{"compound": "Si–N bond-breaking reaction between OH⁻ and a cluster mimicking silicon nitride (Si(NHSiH₃)₂(NH₂)-NH₂) under aqueous conditions", "system": "plus 3 explicit H2O, etchant conc. 1 M, proceeding associatively", "method": "PBE0-D3(BJ)/SMD//B3LYP-D4", "remark": "this method missed its lab check", "Gibbs energy of the reactant complex relative to the separated reactants (25 °C) [kJ/mol]": 25.4, "Gibbs energy of the first transition state relative to the separated reactants (Si-O forms, 25 °C) [kJ/mol]": 62.4, "Gibbs energy of the first intermediate relative to the separated reactants (adduct, 25 °C) [kJ/mol]": 40.4, "Gibbs energy of the second intermediate relative to the separated reactants (adduct, 25 °C) [kJ/mol]": 16.1, "Gibbs energy of the product complex relative to the separated reactants (25 °C) [kJ/mol]": -40.8}
{"compound": "Si–O bond cleavage in SiF₃-OSiH₃ (a cluster model of SiO₂) by NH₃ in aqueous solution", "system": "plus 3 explicit H2O, etchant conc. 1 M, proceeding associatively", "method": "PBE0-D3(BJ)/SMD//B3LYP-D4", "remark": "this method missed its lab check", "Gibbs energy of the reactant complex relative to the separated reactants (25 °C) [kJ/mol]": 33.9, "Gibbs energy of the first intermediate relative to the separated reactants (adduct, 25 °C) [kJ/mol]": 9.5, "Gibbs energy of the second transition state relative to the separated reactants (Si-N forms, 25 °C) [kJ/mol]": 42.6, "Gibbs energy of the second intermediate relative to the separated reactants (adduct, 25 °C) [kJ/mol]": -7.1, "Gibbs energy of the third transition state relative to the separated reactants (2 H transfers, 25 °C) [kJ/mol]": 19.1, "Gibbs energy of the third intermediate relative to the separated reactants (adduct, 25 °C) [kJ/mol]": 12.0}
{"compound": "the aqueous cleavage of the Si-O bond of Si(OH)2-O in the ring Si(OH)2O(Si(OH)2O)3 (a cluster model of SiO2) by H3PO4", "system": "3 further explicit waters, etchant at 1 mol/L, associative path", "method": "LC-ωPBE-D3(BJ)/SMD//B3LYP-D4", "remark": "this method missed its lab check", "Gibbs energy of the reactant complex relative to the separated reactants (25 °C) [kJ/mol]": -9.0, "Gibbs energy of the first transition state relative to the separated reactants (Si-O forms, 25 °C) [kJ/mol]": 45.7, "Gibbs energy of the intermediate relative to the separated reactants (adduct, 25 °C) [kJ/mol]": 40.1, "Gibbs energy of the second transition state relative to the separated reactants (Si-O breaks and H transfer, 25 °C) [kJ/mol]": 56.6, "Gibbs energy of the product complex relative to the separated reactants (25 °C) [kJ/mol]": 12.0}
{"compound": "the aqueous cleavage of the Si-C bond of SiF3-CH3 (a cluster model of a low-k organosilicate) by F⁻", "system": "2 further explicit waters, etchant at 1 mol/L, associative path", "method": "ωB97M-V/C-PCM//B3LYP-D4", "remark": "this method missed its lab check", "Gibbs energy of the reactant complex relative to the separated reactants (25 °C) [kJ/mol]": 40.5, "Gibbs energy of the intermediate relative to the separated reactants (adduct, 25 °C) [kJ/mol]": -23.3, "Gibbs energy of the second transition state relative to the separated reactants (Si-O forms, Si-C breaks and H transfer, 25 °C) [kJ/mol]": 104.8, "Gibbs energy of the product complex relative to the separated reactants (25 °C) [kJ/mol]": -128.7}
{"compound": "wet-etch step in which aqueous HF₂⁻ and NH₄⁺ together break the Si-O bond of the SiO₂ model Si(OSiH₃)₂(OH)-OSiH₃", "system": "associative route in 1 M pre-associated etchant with 3 extra explicit solvent waters", "method": "PBE0-D3(BJ)/SMD//B3LYP-D4", "remark": "this method missed its lab check", "Gibbs energy of the reactant complex relative to the separated reactants (25 °C) [kJ/mol]": 17.8, "Gibbs energy of the first transition state relative to the separated reactants (Si-F forms, 25 °C) [kJ/mol]": 61.2, "Gibbs energy of the first intermediate relative to the separated reactants (adduct, 25 °C) [kJ/mol]": 41.0, "Gibbs energy of the second transition state relative to the separated reactants (H transfer, 25 °C) [kJ/mol]": 45.2, "Gibbs energy of the second intermediate relative to the separated reactants (adduct, 25 °C) [kJ/mol]": 44.2, "Gibbs energy of the third transition state relative to the separated reactants (Si-O breaks, 25 °C) [kJ/mol]": 54.6}
{"compound": "Si–Si bond breaking by HF attack on SiH₂(OH)-SiF₃ in water (cluster model for Si)", "system": "plus 3 explicit H2O, etchant conc. 1 M, proceeding associatively", "method": "r2SCAN-D4/SMD//B3LYP-D4", "remark": "this method missed its lab check", "Gibbs energy of the reactant complex relative to the separated reactants (25 °C) [kJ/mol]": 15.4, "Gibbs energy of the first transition state relative to the separated reactants (Si-F forms and 2 H transfers, 25 °C) [kJ/mol]": 25.8, "Gibbs energy of the first intermediate relative to the separated reactants (adduct, 25 °C) [kJ/mol]": 16.7, "Gibbs energy of the second transition state relative to the separated reactants (Si-Si breaks, 25 °C) [kJ/mol]": 45.2, "Gibbs energy of the second intermediate relative to the separated reactants (with the bond broken and a new group on the center, 25 °C) [kJ/mol]": 33.4, "Gibbs energy of the third transition state relative to the separated reactants (Si-O forms and H transfer, 25 °C) [kJ/mol]": 10.9}
{"compound": "hydrolytic cleavage of the Si-C bond in aqueous SiF₃-CH₃ (a cluster representing a low-k OSG dielectric)", "system": "neat H₂O, associative path, 3 added explicit H₂O", "method": "ωB97M-V/SMD//B3LYP-D4", "remark": "this method missed its lab check", "Gibbs energy of the reactant complex relative to the separated reactants (25 °C) [kJ/mol]": 22.9, "Gibbs energy of the first transition state relative to the separated reactants (Si-O forms, 25 °C) [kJ/mol]": 32.7, "Gibbs energy of the intermediate relative to the separated reactants (adduct, 25 °C) [kJ/mol]": 29.6, "Gibbs energy of the second transition state relative to the separated reactants (Si-C breaks and 2 H transfers, 25 °C) [kJ/mol]": 152.8, "Gibbs energy of the product complex relative to the separated reactants (25 °C) [kJ/mol]": -55.6}
{"compound": "aqueous cleavage of the Si-O bond of Si(OH)-O at a bridgehead of the cage Si(OSiH2O)3SiH (a cluster model of SiO2) by OH⁻", "system": "plus 3 explicit H2O, etchant conc. 1 M, proceeding associatively", "method": "r2SCAN-D4/SMD//B3LYP-D4", "remark": "this method missed its lab check", "Gibbs energy of the reactant complex relative to the separated reactants (25 °C) [kJ/mol]": -19.5, "Gibbs energy of the first transition state relative to the separated reactants (Si-O forms and 2 H transfers, 25 °C) [kJ/mol]": 38.5, "Gibbs energy of the intermediate relative to the separated reactants (adduct, 25 °C) [kJ/mol]": 3.0, "Gibbs energy of the second transition state relative to the separated reactants (Si-O breaks, 25 °C) [kJ/mol]": 18.4, "Gibbs energy of the product complex relative to the separated reactants (25 °C) [kJ/mol]": -34.5}
{"compound": "Nb–N bond breaking by HF₂⁻(aq) in the NbO(OH)₂-NHNbO(OH)₂ cluster model of an oxidized Nb nitride surface", "system": "plus 3 explicit H2O, etchant conc. 1 M, route beginning with attachment of the incoming group to the metal", "method": "LC-ωPBE-D3(BJ)/SMD//B3LYP-D4", "remark": "this method missed its lab check; includes the metal's uptake of water; the metal may hold too few waters; forms with a further bridge, which can be much lower, were left out", "Gibbs energy of the reactant complex relative to the separated reactants (25 °C) [kJ/mol]": -52.1, "Gibbs energy of the first transition state relative to the separated reactants (Nb-F forms, 25 °C) [kJ/mol]": -14.4, "Gibbs energy of the first intermediate relative to the separated reactants (with the bond whole and a new group other than water on the metal, 25 °C) [kJ/mol]": -101.7, "Gibbs energy of the second transition state relative to the separated reactants (Nb-F forms, 25 °C) [kJ/mol]": -89.0, "Gibbs energy of the second intermediate relative to the separated reactants (with the bond whole and a new group other than water on the metal, 25 °C) [kJ/mol]": -108.0, "Gibbs energy of the product complex relative to the separated reactants (25 °C) [kJ/mol]": -130.6}
{"compound": "the aqueous cleavage of the Ga-N bond of Ga(OH)2(H2O)-NH2 (a cluster model of GaN) by HCl", "system": "3 further explicit waters, etchant at 1 mol/L, its parts already together, a path on which the metal first binds the new group", "method": "PBE0-D3(BJ)/SMD//B3LYP-D4", "remark": "this method missed its lab check; includes the metal's uptake of water; the metal may hold too few waters", "Gibbs energy of the reactant complex relative to the separated reactants (25 °C) [kJ/mol]": -22.5, "Gibbs energy of the first transition state relative to the separated reactants (Ga-Cl forms, 25 °C) [kJ/mol]": -12.0, "Gibbs energy of the intermediate relative to the separated reactants (with the bond whole and a new group other than water on the metal, 25 °C) [kJ/mol]": -34.7, "Gibbs energy of the second transition state relative to the separated reactants (Ga-N breaks, 25 °C) [kJ/mol]": 8.2, "Gibbs energy of the product complex relative to the separated reactants (25 °C) [kJ/mol]": -40.4}
{"compound": "the aqueous cleavage of the Si-O bond of Si(OH)3-OCH3 (a cluster model of deposited SiO2) by HF", "system": "3 further explicit waters, etchant at 1 mol/L, associative path", "method": "r2SCAN-D4/SMD//B3LYP-D4", "remark": "this method missed its lab check", "Gibbs energy of the reactant complex relative to the separated reactants (25 °C) [kJ/mol]": 8.1, "Gibbs energy of the first transition state relative to the separated reactants (Si-F forms, 25 °C) [kJ/mol]": 56.1, "Gibbs energy of the first intermediate relative to the separated reactants (adduct, 25 °C) [kJ/mol]": 26.3, "Gibbs energy of the second transition state relative to the separated reactants (2 H transfers, 25 °C) [kJ/mol]": 30.4, "Gibbs energy of the second intermediate relative to the separated reactants (adduct, 25 °C) [kJ/mol]": 13.9, "Gibbs energy of the third transition state relative to the separated reactants (Si-O breaks, 25 °C) [kJ/mol]": 19.9}
{"compound": "the aqueous cleavage of the Ge-O bond of Ge(OH)3-OSiH3 (a cluster model of SiGe's oxide) by HCl", "system": "3 further explicit waters, etchant at 1 mol/L, its parts already together, associative path", "method": "ωB97M-V/C-PCM//B3LYP-D4", "remark": "this method missed its lab check", "Gibbs energy of the reactant complex relative to the separated reactants (25 °C) [kJ/mol]": 17.4, "Gibbs energy of the first transition state relative to the separated reactants (Ge-Cl forms, 25 °C) [kJ/mol]": 23.5, "Gibbs energy of the first intermediate relative to the separated reactants (adduct, 25 °C) [kJ/mol]": 15.8, "Gibbs energy of the second transition state relative to the separated reactants (2 H transfers, 25 °C) [kJ/mol]": 26.5, "Gibbs energy of the second intermediate relative to the separated reactants (adduct, 25 °C) [kJ/mol]": 22.6, "Gibbs energy of the third transition state relative to the separated reactants (Ge-O breaks, 25 °C) [kJ/mol]": 23.5}
{"compound": "the aqueous cleavage of the Si-Si bond of Si(OH)2-Si on an edge of a ten-atom cage cut from silicon and capped with H, as on a (100) face (a cluster model of silicon) by F⁻", "system": "3 further explicit waters, etchant at 1 mol/L, associative path", "method": "LC-ωPBE-D3(BJ)/SMD//B3LYP-D4", "remark": "this method missed its lab check", "Gibbs energy of the reactant complex relative to the separated reactants (25 °C) [kJ/mol]": 15.2, "Gibbs energy of the first transition state relative to the separated reactants (Si-F forms, 25 °C) [kJ/mol]": 45.2, "Gibbs energy of the first intermediate relative to the separated reactants (adduct, 25 °C) [kJ/mol]": 38.7, "Gibbs energy of the second transition state relative to the separated reactants (Si-Si breaks, 25 °C) [kJ/mol]": 53.5, "Gibbs energy of the second intermediate relative to the separated reactants (with the bond broken and a new group on the center, 25 °C) [kJ/mol]": 37.4, "Gibbs energy of the third transition state relative to the separated reactants (H transfer, 25 °C) [kJ/mol]": 44.8}
{"compound": "Si–C acid hydrolysis by H₃O⁺(aq) in SiC or SiCO modeled as a Si(OH)₃-CH₂SiH₃ cluster", "system": "reactants plus 6 explicit H2O, etchant conc. 1 M, direct non-adduct route", "method": "LC-ωPBE-D3(BJ)/SMD//B3LYP-D4", "remark": "this method missed its lab check; probably too high, as the hydronium must stay beside the bond", "Gibbs energy of the reactant complex relative to the separated reactants (25 °C) [kJ/mol]": 22.4, "Gibbs energy of the first transition state relative to the separated reactants (H transfer, 25 °C) [kJ/mol]": 156.6, "Gibbs energy of the intermediate relative to the separated reactants (with the bond whole, 25 °C) [kJ/mol]": 150.9, "Gibbs energy of the second transition state relative to the separated reactants (Si-O forms and Si-C breaks, 25 °C) [kJ/mol]": 157.7, "Gibbs energy of the product complex relative to the separated reactants (25 °C) [kJ/mol]": -40.4}
{"compound": "aqueous cleavage of the Ga-O bond of [Ga(OH)3-OSi(OH)3]⁻ (a cluster model of a silicate of Ga) by H2O2 (keeping its O-O bond)", "system": "plus 3 explicit H2O, etchant conc. 1 M, route beginning with attachment of the incoming group to the metal", "method": "ωB97M-V/C-PCM//B3LYP-D4", "remark": "this method missed its lab check; includes the metal's uptake of water; the metal may hold too few waters; forms with a further bridge, which can be much lower, were left out", "Gibbs energy of the reactant complex relative to the separated reactants (25 °C) [kJ/mol]": -10.3, "Gibbs energy of the first transition state relative to the separated reactants (Ga-O forms and H transfer, 25 °C) [kJ/mol]": 56.4, "Gibbs energy of the first intermediate relative to the separated reactants (with the bond whole and a new group other than water on the metal, 25 °C) [kJ/mol]": -5.0, "Gibbs energy of the second transition state relative to the separated reactants (2 H transfers, 25 °C) [kJ/mol]": 58.8, "Gibbs energy of the second intermediate relative to the separated reactants (with the bond whole and a new group other than water on the metal, 25 °C) [kJ/mol]": 29.3, "Gibbs energy of the third transition state relative to the separated reactants (Ga-O breaks, 25 °C) [kJ/mol]": 32.2}
{"compound": "Ge–Sn bond oxidation in GeF₃-SnH₃ (GeSn cluster model) by aqueous H₂O₂", "system": "3 additional explicit water molecules, 1 M etchant, stepwise oxidation", "method": "PBE0-D3(BJ)/SMD//B3LYP-D4", "remark": "this method missed its lab check", "Gibbs energy of the reactant complex relative to the separated reactants (25 °C) [kJ/mol]": 28.4, "Gibbs energy of the first intermediate relative to the separated reactants (with the bond whole, 25 °C) [kJ/mol]": 27.9, "Gibbs energy of the second transition state relative to the separated reactants (Ge-O forms and Sn-O breaks, 25 °C) [kJ/mol]": 39.8, "Gibbs energy of the second intermediate relative to the separated reactants (adduct, 25 °C) [kJ/mol]": 30.9, "Gibbs energy of the third transition state relative to the separated reactants (Sn-O forms, Ge-Sn breaks and Ge-O breaks, 25 °C) [kJ/mol]": 79.4, "Gibbs energy of the third intermediate relative to the separated reactants (with the bond broken and nothing in its place, 25 °C) [kJ/mol]": 31.3}
{"compound": "Si–N bond-breaking reaction of Si(OH)₃-NHSiH₃ (a cluster representing silicon nitride) with HF and acetic acid in water", "system": "associative route in 1 M pre-associated etchant with 3 extra explicit solvent waters", "method": "ωB97M-V/SMD//B3LYP-D4", "remark": "this method missed its lab check", "Gibbs energy of the reactant complex relative to the separated reactants (25 °C) [kJ/mol]": 25.1, "Gibbs energy of the first transition state relative to the separated reactants (Si-F forms, 25 °C) [kJ/mol]": 36.2, "Gibbs energy of the intermediate relative to the separated reactants (adduct, 25 °C) [kJ/mol]": -13.2, "Gibbs energy of the second transition state relative to the separated reactants (Si-N breaks, 25 °C) [kJ/mol]": -4.8, "Gibbs energy of the product complex relative to the separated reactants (25 °C) [kJ/mol]": -39.9}
{"compound": "aqueous cleavage of the Si-O bond of Si(CH3)2-O in the ring Si(CH3)2O(SiH2O)2 (a cluster model of a low-k organosilicate) by water", "system": "direct pathway with no adduct intermediate, in pure water, 3 extra water molecules treated explicitly", "method": "ωB97M-V/C-PCM//B3LYP-D4", "remark": "this method missed its lab check", "Gibbs energy of the reactant complex relative to the separated reactants (25 °C) [kJ/mol]": 31.2, "Gibbs energy of the transition state relative to the separated reactants (Si-O forms, Si-O breaks and 4 H transfers, 25 °C) [kJ/mol]": 142.5, "Gibbs energy of the product complex relative to the separated reactants (25 °C) [kJ/mol]": 12.0}
{"compound": "Si-H bond oxidation by aqueous peracetic acid (Si cluster model Si(SiH₃)₃-H)", "system": "3 extra explicit waters, c(etchant) = 1 mol/L, oxidation in one step", "method": "PBE0-D3(BJ)/SMD//B3LYP-D4", "remark": "this method missed its lab check", "Gibbs energy of the reactant complex relative to the separated reactants (25 °C) [kJ/mol]": 22.2, "Gibbs energy of the transition state relative to the separated reactants (Si-O forms, H-O forms, Si-H breaks, O-O breaks and 2 H transfers, 25 °C) [kJ/mol]": 113.6, "Gibbs energy of the product complex relative to the separated reactants (25 °C) [kJ/mol]": -380.0}
{"compound": "acidic Ti–N hydrolysis of Ti(OH)₃-NHTi(OH)₃ (oxidized Ti nitride surface cluster) with H₃O⁺(aq)", "system": "3 extra explicit H2O, [etchant] = 1 M, hydrolysis pathway", "method": "PBE0-D3(BJ)/SMD//B3LYP-D4", "remark": "this method missed its lab check; includes the metal's uptake of water; the metal may hold too few waters; forms with a further bridge, which can be much lower, were left out", "Gibbs energy of the reactant complex relative to the separated reactants (25 °C) [kJ/mol]": -30.2, "Gibbs energy of the transition state relative to the separated reactants (Ti-N breaks, 25 °C) [kJ/mol]": -2.1, "Gibbs energy of the product complex relative to the separated reactants (25 °C) [kJ/mol]": -73.7}
{"compound": "aqueous cleavage of the Ge-Ge bond of GeH2(GeH3)-GeH3 (a cluster model of germanium) by HO2⁻ (keeping its O-O bond)", "system": "reactants plus 3 explicit H2O, etchant conc. 1 M, direct non-adduct route", "method": "ωB97M-V/C-PCM//B3LYP-D4", "remark": "this method missed its lab check", "Gibbs energy of the reactant complex relative to the separated reactants (25 °C) [kJ/mol]": 29.4, "Gibbs energy of the intermediate relative to the separated reactants (with the bond broken and a new group on the center, 25 °C) [kJ/mol]": 85.3, "Gibbs energy of the second transition state relative to the separated reactants (H transfer, 25 °C) [kJ/mol]": 99.4, "Gibbs energy of the product complex relative to the separated reactants (25 °C) [kJ/mol]": 44.2}
{"compound": "reaction Si(OH)F₂-SiH₃ + F⁻ (Si-Si cleavage, aqueous, Si cluster model)", "system": "plus 3 explicit H2O, etchant conc. 1 M, proceeding associatively", "method": "ωB97M-V/C-PCM//B3LYP-D4", "remark": "this method missed its lab check", "Gibbs energy of the reactant complex relative to the separated reactants (25 °C) [kJ/mol]": 10.1, "Gibbs energy of the first intermediate relative to the separated reactants (adduct, 25 °C) [kJ/mol]": -14.1, "Gibbs energy of the second transition state relative to the separated reactants (Si-Si breaks, 25 °C) [kJ/mol]": 52.4, "Gibbs energy of the second intermediate relative to the separated reactants (with the bond broken and a new group on the center, 25 °C) [kJ/mol]": 35.5, "Gibbs energy of the third transition state relative to the separated reactants (2 H transfers, 25 °C) [kJ/mol]": 35.8, "Gibbs energy of the product complex relative to the separated reactants (25 °C) [kJ/mol]": -128.8}
{"compound": "the aqueous oxidation of the Si-Si bond of Si(OH)2-Si on an edge of a ten-atom cage cut from silicon and capped with H, as on a (100) face (a cluster model of silicon) by H2O2", "system": "3 further explicit waters, etchant at 1 mol/L, multistep oxidation", "method": "r2SCAN-D4/SMD//B3LYP-D4", "remark": "this method missed its lab check", "Gibbs energy of the reactant complex relative to the separated reactants (25 °C) [kJ/mol]": 14.5, "Gibbs energy of the intermediate relative to the separated reactants (adduct, 25 °C) [kJ/mol]": 53.5, "Gibbs energy of the second transition state relative to the separated reactants (Si-O forms, Si-Si breaks, O-O breaks and 2 H transfers, 25 °C) [kJ/mol]": 43.7, "Gibbs energy of the product complex relative to the separated reactants (25 °C) [kJ/mol]": -496.9}
{"compound": "acidic B–O hydrolysis by H₃O⁺(aq) in borosilicate glass modeled as the B(OH)F–OSi(OH)₃ cluster", "system": "plus 3 explicit H2O, etchant conc. 1 M, proceeding associatively", "method": "LC-ωPBE-D3(BJ)/SMD//B3LYP-D4", "remark": "this method missed its lab check; probably too high, as the hydronium must stay beside the bond", "Gibbs energy of the reactant complex relative to the separated reactants (25 °C) [kJ/mol]": 29.3, "Gibbs energy of the first transition state relative to the separated reactants (B-O forms, 25 °C) [kJ/mol]": 50.5, "Gibbs energy of the first intermediate relative to the separated reactants (adduct, 25 °C) [kJ/mol]": 30.0, "Gibbs energy of the second transition state relative to the separated reactants (2 H transfers, 25 °C) [kJ/mol]": 49.0, "Gibbs energy of the second intermediate relative to the separated reactants (adduct, 25 °C) [kJ/mol]": 45.5, "Gibbs energy of the third transition state relative to the separated reactants (B-O breaks, 25 °C) [kJ/mol]": 61.0}
{"compound": "the aqueous cleavage of the Si-Si bond of Si(OH)3-SiH3 (a cluster model of silicon) by HF", "system": "4 further explicit waters, etchant at 1 mol/L, associative path", "method": "LC-ωPBE-D3(BJ)/SMD//B3LYP-D4", "remark": "this method missed its lab check", "Gibbs energy of the reactant complex relative to the separated reactants (25 °C) [kJ/mol]": 21.4, "Gibbs energy of the first transition state relative to the separated reactants (Si-F forms, 25 °C) [kJ/mol]": 61.2, "Gibbs energy of the first intermediate relative to the separated reactants (adduct, 25 °C) [kJ/mol]": 40.5, "Gibbs energy of the second transition state relative to the separated reactants (Si-Si breaks, 25 °C) [kJ/mol]": 86.3, "Gibbs energy of the second intermediate relative to the separated reactants (with the bond broken and a new group on the center, 25 °C) [kJ/mol]": 75.0, "Gibbs energy of the third transition state relative to the separated reactants (H transfer, 25 °C) [kJ/mol]": 76.5}
{"compound": "In–O bond cleavage in In(OH)₂(H₂O)-OIn(OH)₂(H₂O) (a cluster model of In₂O₃) by HF₂⁻ in aqueous solution", "system": "plus 3 explicit H2O, etchant conc. 1 M, route beginning with attachment of the incoming group to the metal", "method": "ωB97M-V/C-PCM//B3LYP-D4", "remark": "this method missed its lab check; includes the metal's uptake of water; the metal may hold too few waters; forms with a further bridge, which can be much lower, were left out", "Gibbs energy of the reactant complex relative to the separated reactants (25 °C) [kJ/mol]": -32.7, "Gibbs energy of the first transition state relative to the separated reactants (In-F forms, 25 °C) [kJ/mol]": -31.1, "Gibbs energy of the first intermediate relative to the separated reactants (with the bond whole and a new group other than water on the metal, 25 °C) [kJ/mol]": -86.9, "Gibbs energy of the second transition state relative to the separated reactants (In-F forms, 25 °C) [kJ/mol]": -67.2, "Gibbs energy of the second intermediate relative to the separated reactants (with the bond whole and a new group other than water on the metal, 25 °C) [kJ/mol]": -120.9, "Gibbs energy of the third transition state relative to the separated reactants (In-O breaks, 25 °C) [kJ/mol]": -82.0}
{"compound": "Si–O bond cleavage in Si(OSiH₃)(OH)₂-OSiH₃ (a cluster model of SiO₂) by HF in aqueous solution", "system": "no further explicit waters, etchant at 1 mol/L, associative path", "method": "PBE0-D3(BJ)/SMD//B3LYP-D4", "remark": "this method missed its lab check", "Gibbs energy of the reactant complex relative to the separated reactants (25 °C) [kJ/mol]": 6.8, "Gibbs energy of the first transition state relative to the separated reactants (Si-F forms and H transfer, 25 °C) [kJ/mol]": 102.6, "Gibbs energy of the intermediate relative to the separated reactants (adduct, 25 °C) [kJ/mol]": 15.0, "Gibbs energy of the second transition state relative to the separated reactants (Si-O breaks and H transfer, 25 °C) [kJ/mol]": 95.0, "Gibbs energy of the product complex relative to the separated reactants (25 °C) [kJ/mol]": -4.3}
{"compound": "Si–O bond cleavage in Si(OH)₃-OSi(OH)₃ (a cluster model of SiO₂) by NH₃ in aqueous solution", "system": "plus 3 explicit H2O, etchant conc. 1 M, proceeding associatively", "method": "ωB97M-V/SMD//B3LYP-D4", "remark": "this method missed its lab check", "Gibbs energy of the reactant complex relative to the separated reactants (25 °C) [kJ/mol]": 12.2, "Gibbs energy of the first transition state relative to the separated reactants (Si-N forms, 25 °C) [kJ/mol]": 43.2, "Gibbs energy of the intermediate relative to the separated reactants (adduct, 25 °C) [kJ/mol]": 29.1, "Gibbs energy of the second transition state relative to the separated reactants (Si-O breaks, 25 °C) [kJ/mol]": 100.2, "Gibbs energy of the product complex relative to the separated reactants (25 °C) [kJ/mol]": 44.9}
{"compound": "the aqueous cleavage of the Ga-P bond of Ga(OH)2(H2O)-PH2 (a cluster model of GaP) by OH⁻", "system": "1 further explicit water, etchant at 1 mol/L, hydrolysis", "method": "ωB97M-V/SMD//B3LYP-D4", "remark": "this method missed its lab check; includes the metal's uptake of water; the metal may hold too few waters; with so few waters the separated reactants lie too high, so the etchant seems too reactive", "Gibbs energy of the reactant complex relative to the separated reactants (25 °C) [kJ/mol]": -74.5, "Gibbs energy of the first transition state relative to the separated reactants (Ga-O forms and Ga-P breaks, 25 °C) [kJ/mol]": 24.9, "Gibbs energy of the intermediate relative to the separated reactants (with the bond broken and no new group other than water on the metal, 25 °C) [kJ/mol]": 2.5, "Gibbs energy of the product complex relative to the separated reactants (25 °C) [kJ/mol]": -89.0}
{"compound": "Si(OSiH₃)₂(SiH₃)-SiH₃ + OH⁻ reaction in water (Si-Si cleavage, cluster model of Si under native SiO_x)", "system": "plus 3 explicit H2O, etchant conc. 1 M, proceeding associatively", "method": "PBE0-D3(BJ)/SMD//B3LYP-D4", "remark": "this method missed its lab check", "Gibbs energy of the reactant complex relative to the separated reactants (25 °C) [kJ/mol]": 37.5, "Gibbs energy of the first intermediate relative to the separated reactants (adduct, 25 °C) [kJ/mol]": 8.1, "Gibbs energy of the second transition state relative to the separated reactants (Si-Si breaks, 25 °C) [kJ/mol]": 14.3, "Gibbs energy of the second intermediate relative to the separated reactants (with the bond broken and a new group on the center, 25 °C) [kJ/mol]": -6.0, "Gibbs energy of the third transition state relative to the separated reactants (H transfer, 25 °C) [kJ/mol]": -10.1, "Gibbs energy of the product complex relative to the separated reactants (25 °C) [kJ/mol]": -111.7}
{"compound": "In-N cleavage by HF₂⁻(aq) in a model of InN in alkali (cluster: [In(OH)₃-NH₂]⁻)", "system": "plus 3 explicit H2O, etchant conc. 1 M, route beginning with attachment of the incoming group to the metal", "method": "r2SCAN-D4/SMD//B3LYP-D4", "remark": "this method missed its lab check; continuum solvation is poor at so high a charge; includes the metal's uptake of water; the metal may hold too few waters", "Gibbs energy of the reactant complex relative to the separated reactants (25 °C) [kJ/mol]": -60.2, "Gibbs energy of the first transition state relative to the separated reactants (In-F forms, 25 °C) [kJ/mol]": -40.3, "Gibbs energy of the first intermediate relative to the separated reactants (with the bond whole and a new group other than water on the metal, 25 °C) [kJ/mol]": -74.6, "Gibbs energy of the second transition state relative to the separated reactants (In-F forms, 25 °C) [kJ/mol]": -67.4, "Gibbs energy of the second intermediate relative to the separated reactants (with the bond whole and a new group other than water on the metal, 25 °C) [kJ/mol]": -86.1, "Gibbs energy of the third transition state relative to the separated reactants (In-N breaks, 25 °C) [kJ/mol]": -56.2}
{"compound": "aqueous-phase hydrolysis of the Sc-N linkage by H₃O⁺ in the Sc(OH)₂(H₂O)-NHSc(OH)₂(H₂O) cluster representing ScN", "system": "3 extra explicit H2O, [etchant] = 1 M, hydrolysis pathway", "method": "ωB97M-V/C-PCM//B3LYP-D4", "remark": "this method missed its lab check; includes the metal's uptake of water; the metal may hold too few waters; forms with a further bridge, which can be much lower, were left out", "Gibbs energy of the reactant complex relative to the separated reactants (25 °C) [kJ/mol]": -132.2, "Gibbs energy of the transition state relative to the separated reactants (Sc-N breaks and H transfer, 25 °C) [kJ/mol]": -64.0, "Gibbs energy of the product complex relative to the separated reactants (25 °C) [kJ/mol]": -154.6}